Computed values

amorphous SiO₂ with 2.1 OSiMe3/nm² and 2.1 OH/nm², band of the rock of CH3 bonded to Si (mixed with the bend of OH bonded to Si; antisymmetric Si-C stretch of CH3 bonded to Si; the highest in wavenumber of 3 such; 11 modes per cell), 1.5 nm² per periodic cell by r2SCAN+rVV10 (remark: not checked against measurements; one small patch, and a learned potential made the glass) => infrared intensity per cell for polarization perpendicular to the surface 210 km/mol
otherwise H-covered Si(001)-2×1, band of the rock of SiH3 bonded to Si (2 modes per cell) at the reacting site after the step Si2H6(g) → Si2H5* + H* (at the two atoms of one dimer (bare Si and bare Ge)), 2.4 nm² cell by DFT-PBEsol (remark: not checked against measurements; the product may have lower forms; rough, from few k-points) => absolute IR intensity A per cell (E ∥ surface, both directions summed) 36 km/mol